PBEsol predicts that Cl at the asymmetric 52.2° grain boundary (3 -4 0)/(2 -11 10) (Σ75) in fcc Rh (lowest arrangement found, 3.69 solute atoms per nm²) (remark: not checked against measurements; the solute changed the boundary's structure) has a segregation energy from its most stable site in bulk Rh (negative if bound) (mean per solute atom) of -2.49 eV.